DFT results

Compound, Case, Functional, Remark, Result
free pair of neutral niobium and tantalum atoms, "lowest electronic state found, relative to the separate atoms", scalar-relativistic CCSD(T), not checked against measurements, E_int at R = 0.4 Å 6892.2 eV; E_int at R = 0.45 Å 4833.4 eV; E_int at R = 0.5 Å 3402.8 eV; E_int at R = 0.6 Å 1780.7 eV; E_int at R = 0.7 Å 1009.4 eV; E_int at R = 0.8 Å 594.6 eV
clean AlN(10-10), "S atom (bonded to H and C, and to Al of the surface) of intact adsorbed EtSH, coverage 1.08 per nm²", r²SCAN+rVV10, "at best metastable, as a reacted form is lower", interatomic distance between bonded S and H atoms 1.35 angstrom; interatomic distance between bonded S and C atoms 1.84 angstrom; d(S–Al_surf) 2.43 angstrom; height z (z = 0 at the top heavy atom of the adsorbate-free surface) 2.2 angstrom